Computed values

[transition-state theory on optB88-vdW//r2SCAN+rVV10] a-Ta2O5 (4.7 OH/nm²), (benzene)(1,3-cyclohexadiene)ruthenium adsorbed, 1.27 nm² supercell, gas pressure 10 Pa (remark: not checked against measurements; one patch of a glass that a learned potential made; the slab has a lower form): log10 of the equilibrium fractional coverage by the intact molecule, ignoring reactions (250 °C) = -1.8